Task: estimate the GGA-PBE result for Cs2LiGaCl6 (space group R-3m, no. 166) (on the lattice of Cs2LiScCl6) (remark: doubtful).
Answer: hole effective mass (harmonic mean over directions) 2.257 m₀

Task: estimate the GGA-PBEsol result for ZnTiNiO4 (space group Imma, no. 74).
Answer: hole effective mass (harmonic mean over directions) 1.388 m₀ and largest local spin magnetic moment μ_spin 1.519 μ_B